Computed values

| compound | symmetry | case | functional | remark | result |
|---|---|---|---|---|---|
| interstitial H in amorphous In-Ga-Zn oxide (In:Ga:Zn = 4:1:1) | - | 174-atom sample no. 5, Fermi level at the conduction band minimum, against ½H2 | DD-PBE0 | a learned potential made the glass; not checked against measurements; includes a lasting rearrangement of the glass | E_form at the most stable site (OH beside 2 trapped e⁻, q = -1) 0.04 eV |
| clean (-111) surface of monoclinic ZrO2 | - | ordered monolayer of the sulfonic acid C6H6O3S (R-SO3H → RSO3* + H*, R = phenyl, H* on a surface anion) | r2SCAN+rVV10 on rev-vdW-DF2 geometries | not checked against measurements; a small difference, which magnifies errors | ΔE per added molecule (2.25 → 4.51 molecules/nm², ΔE < 0 favorable) -1.9 eV |
| rutile SnO2 | P42/mnm | F on O's site next to N on O's site, charge +1, spin 1/2, about C2v symmetry, nucleus: O with 3 Sn at 2.05 to 2.09 Å, 2.9 Å from the atom with the most spin, mean of 4 alike | DD-PBE0 on HSE06 geometries | - | ¹⁷O Fermi contact term -2.23 MHz; ¹⁷O dipolar hyperfine coupling T (A∥ = a_iso + 2T) -2.80 MHz; eQV_zz/h at the ¹⁷O nucleus 6.58 MHz; atomic spin population (Voronoi partitioning) 0.013 electrons |
| MoN | Pnma | S diffusing interstitially, in its stable configuration S displaces N and occupies its site, along [010], where diffusion is fastest | r2SCAN + harmonic transition-state theory | not checked against measurements; the small cell strains the interstitial, raising its energy; the barrier along one axis is at rougher settings; a lower path may have been missed; most of the impurity would be trapped at vacancies, so a measured diffusivity would be lower | log₁₀ D (D in m²/s) at 100 °C -68.3; log₁₀ D (D in m²/s) at 400 °C -41.1; log₁₀ D (D in m²/s) at 800 °C -28.4; effective activation energy of diffusivity, −k_B d(ln D)/d(1/T), at 400 °C 4.52 eV; log10 D_0 (D_0 in m²/s, T = 400 °C) -7.2 |
| interfacial Cu replacing Sc in the CSL-matched Al3Sc/3C-SiC (111)/(111) interface with Si-terminated 3C-SiC | - | on the most open Sc position, 1 solute per 1.16 nm², 4:13 surface-cell ratio, 13.9° in-plane rotation, SiC under 4.1% and 4.1% strain | DFT-r2SCAN | not checked against measurements; an idealized interface, with no sites tried inside the SiC | segregation energy relative to a substitutional site in bulk Al3Sc (negative = favorable segregation) -0.70 eV |
| rhombohedral LaAlO3 | - | H–F defect pair (H_i–F_O), charge 0, C1 symmetry, local vibrational mode: the 2nd highest of 3 | HSE06 at r2SCAN's lattice | - | harmonic vibrational frequency (80-site supercell, single k-point) 1387 1/cm |
| Si(100)-(2×1), with one F on each dimer atom | - | S atom (in F4S, which has no bond to the surface; bonded to 4 F) of reacted SF6 (split into F4S (with no bond to the surface) and 2 × F (on Si)), coverage 0.85 per nm² | r2SCAN ΔSCF on r2SCAN+rVV10 geometries | its lab check passed, but had no case like this; other products may be lower; less sure, as electrons probably drifted into a level that the hole pulls down; a charge-transfer final state, so the main line may lie higher | S 2p3/2 core ionization energy (relative to the vacuum level of the surface with no adsorbate, calibrated using one experimental peak) 175.50 eV |
| gaseous LiF | - | name: lithium fluoride | binary-encounter-Bethe (BEB) theory on G0W0 levels//ωB97X-D3(BJ) | not checked against measurements | total ionization cross section at an incident electron energy of 100 eV 3.27 Å²; total ionization cross section at an incident electron energy of 200 eV 2.82 Å²; total ionization cross section at an incident electron energy of 500 eV 1.79 Å²; total ionization cross section at an incident electron energy of 1000 eV 1.12 Å² |